Crystal & Symmetry & Case & Theory & Remark & Result \\
\hline
Ca$_{2}$FeWO$_{6}$ & R3, #146 & niobium dopant on a tungsten site (Nb$_{\mathrm{W}}$), 1 out of 4 & SOGGA & - & electronic density of states near the Fermi level (within about 0.4 eV) 0.278 states/eV per atom; spin polarization near E$_{F}$ -99.50 %; cell spin magnetic moment 17 μB; highest spin magnetic moment among all atomic sites 3.704 μB \\
ordered CaRhSn$_{0.5}$Si$_{0.5}$N & P2$_{1}$/m, #11 & - & PET-OMAD-S (machine-learned potential) & - & mean atomic volume 17.1 Å³/atom \\
BaCa3Se4 & P4/mmm & (110) surface, 12.2 Å film & HSEsol & - & ionization potential (IP) 4.95 eV \\
Ba$_{2}$LaFeO$_{6}$ & Fm$\bar{3}$m, #225 & zirconium dopant on a lanthanum site (Zr$_{\mathrm{La}}$), 1 out of 4 & DFT-r2SCAN & doubtful: two programs disagree under PBEsol & atomic volume change ΔΩ/Ω$_{0}$ -1.971 % \\
ZrAu$_{6}$Ag & C2/m, #12 & neutral vacancy on the gold sublattice (V$_{\mathrm{Au}}$) (next to 1 Ag, 8 Au and 3 Zr), supercell of 32 atoms & HISS & - & electronic density of states near the Fermi level (within about 0.4 eV) 0.320 states/eV per atom \\
ZrAuCu(1 0 0) surface & I4mm, #107 & 6.8 Å thick film & DFT-HSE06 & - & electronic density of states near the Fermi level (within about 0.2 eV) 0.452 states/eV per atom \\
KCN$_{6}$O$_{2}$(0 1 0) surface & P$\bar{1}$, #2 & 12.1 Å thick film & HISS & - & electron affinity (EA) 2.82 eV \\
Ti$_{2}$InN & R3m, #160 & oxygen dopant on a nitrogen site (O$_{\mathrm{N}}$), 1 out of 7 & DFT-r2SCAN & - & lattice parameter along the a axis 3.052 Å; unit cell dimension c 21.25 Å; average of the 6 shortest interatomic distances from the doping site 2.124 Å; atomic volume change ΔΩ/Ω$_{0}$ -0.176 % \\
BiSbSSe$_{2}$ & Pm, #6 & - & vdW-DF-cx & - & energy relative to the composition-weighted average of Sb$_{2}$SSe$_{2}$ and Bi$_{2}$SSe$_{2}$ in their R3m forms 1.089 meV per atom \\
Cr4Ni & Fmmm & - & DFT-r2SCAN & - & mean atomic volume 11.1 Å³/atom \\
CdGaSbSe(11$\bar{2}$0) surface & R3m, #160 & 19.4 Å thick film & vdW-DF3-opt2 & doubtful: it includes the strain energy of another functional's geometry & surface formation energy 0.47 J m⁻² \\
B1 scandium monophosphide & - & sulfur dopant on a phosphorus site (S$_{\mathrm{P}}$), 1 out of 27 & DFT (LDA) & doubtful: it includes the strain energy of another functional's geometry & energy of substitution -1.76 eV \\
scheelite-type calcium molybdenum oxide(0 0 1) surface & I4$_{1}$/a, #88 & 11.3 Å thick film & revTPSS & doubtful: it includes the strain energy of another functional's geometry & surface formation energy 0.42 J m⁻² \\
cation-ordered rock-salt trilithium niobate & - & arsenic dopant on an oxygen site (As$_{\mathrm{O}}$) (next to 5 Li and 1 Nb), 1 out of 16 & BLYP & - & computed width of the largest electronic gap close to E$_{F}$ 1.324 eV; computed gap between the highest occupied and lowest unoccupied levels 0.402 eV \\
V11Pt & Immm & (001) surface, 12.4 Å film & DFT-PBEsol & - & computed VBM–CBM gap 0.00 eV \\
WTi2SiC4 & P3m1 & (11-20) surface, 4.8 Å film & DFT-HSE06 & - & computed smallest direct gap 0.704 eV \\
NaLi$_{2}$LaBi$_{2}$ & C2/m, #12 & calcium dopant on a sodium site (Ca$_{\mathrm{Na}}$), 1 out of 4 & DFT-HSE06 & - & computed width of the largest electronic gap close to E$_{F}$ 0.272 eV; computed gap between the highest occupied and lowest unoccupied levels 0.000 eV \\
Ge$_{9}$C & - & (010) slab, ~8 Å thick, outermost Ge replaced by Si & DFT (LDA) & - & ionization potential (IP) 4.79 eV \\
Ta$_{6}$Zn$_{7}$(10$\bar{1}$1) surface & R$\bar{3}$m, #166 & 12.8 Å thick film & DFT-r2SCAN & - & surface formation energy 2.59 J m⁻² \\
LaAuCu$_{4}$ & F$\bar{4}$3m, #216 & neutral gold on the copper site (Au$_{\mathrm{Cu}}$), 24-atom supercell, elemental reference states & SevenNet-0 (machine-learned potential) & - & ΔE$_{f}$ -0.49 eV \\
CaY2HfAs4 & P2/m & Ta substituting for Hf, 1 in 4 & AM05 & doubtful: it includes the strain energy of another functional's geometry & energy of substitution 1.80 eV \\
YRuCu & C2/m & - & DFT-r2SCAN & - & electronic density of states near the Fermi level (within about 0.4 eV) 0.621 states/eV per atom \\
Pb$_{3}$Sn$_{2}$S$_{4}$Se(1 0 0) surface & I4mm, #107 & 8.3 Å thick film & HISS & - & ionization potential (IP) 4.74 eV \\
BaAg$_{2}$Al(11$\bar{2}$0) surface & R$\bar{3}$m, #166 & 11.4 Å thick film & optB88-vdW & - & WF 3.35 eV \\
Fe$_{12}$B$_{5}$Si & Immm, #71 & neutral vacancy on the iron sublattice (V$_{\mathrm{Fe}}$) (14-fold site), supercell of 36 atoms & PBEsol+DMFT & doubtful: the cells may differ in a second way, such as a distortion that only some of them made, so their differences needn't come from the stated change & long-time d-shell moment in the paramagnet (maximum over sites) 1.692 μB; highest instantaneous on-site magnetic moment of the d electrons 2.319 μB \\
Al$_{5}$NAs$_{4}$ & Cm, #8 & - & DFT-HSE06 & - & ΔH$_{f}$ -0.63 eV atom⁻¹ \\
Na$_{10}$LiCuAs$_{4}$ & P2/m, #10 & - & DFT (LDA) & doubtful: it includes the strain energy of another functional's geometry & ΔH$_{f}$ -0.41 eV atom⁻¹ \\
Sc$_{2}$CoAs & Amm2, #38 & phosphorus dopant on an arsenic site (P$_{\mathrm{As}}$), 1 out of 6 & PBEsol+DMFT & - & long-time d-shell moment in the paramagnet (maximum over sites) 0.281 μB; highest instantaneous on-site magnetic moment of the d electrons 1.443 μB \\
Pu$_{5}$Os$_{3}$ & C2/c, #15 & hafnium dopant on a plutonium site (Hf$_{\mathrm{Pu}}$) (6-fold site), 1 out of 20 & optPBE-vdW & - & electronic density of states near the Fermi level (within about 0.4 eV) 2.699 states/eV per atom; spin polarization near E$_{F}$ 74.26 %; cell spin magnetic moment 90.9 μB; highest spin magnetic moment among all atomic sites 4.931 μB \\
CsCdTlCl$_{6}$ & P312, #149 & - & r2SCAN+D3(BJ)-ATM & doubtful & hole eff. mass (directional harmonic avg.) 4.346 mₑ \\
Y4IrIn & F-43m & - & mBEEF & - & electronic density of states near the Fermi level (within about 0.4 eV) 0.802 states/eV per atom \\
WTe$_{2}$ (tungsten telluride) & P$\bar{6}$m2, #187 & nanosheet, 1L nanosheet & LDA+SOC & - & ionization potential (IP) 4.73 eV \\